| compound | symmetry | case | functional | remark | formation energy from the elements [eV/atom] |
|---|---|---|---|---|---|
| tetragonal KLaSn2S6 | #123 | - | WC | - | -0.96 |
| tetragonal Sr2CoO2Br2 | #139 | - | PBE+D3(BJ) | - | -2.09 |
| tetragonal CdHgSeTe | #119 | - | PBE | - | -0.34 |
| tetragonal HfSiS | #129 | - | PET-OMAD-S (machine-learned potential) | doubtful: it includes the strain energy of another functional's geometry | -1.27 |
| rhombohedral Ca2LaRuO6 | #148 | - | SevenNet-l3i5 (machine-learned potential) | - | -2.37 |
| trigonal In4SeS3 | #164 | P-3m1 ordered phase, 0% dissimilar pairs | MACE-MPA-0+D3(BJ) (machine-learned potential) | - | -0.58 |
| tetragonal SnGeSi2P4 | #82 | - | LDA | doubtful: it includes the strain energy of another functional's geometry | 0.06 |
| KBaSnNbO6 | F-43m | - | MACE-MPA-0 (machine-learned potential) | - | -2.47 |